1. Zr(0001) on trigonal Si3N4(10-10): r2SCAN+rVV10 with HSE06 band edges (remark: this method failed a lab check: a barrier's change between two metals on one substrate) φBn 3.73 eV, φBp 2.41 eV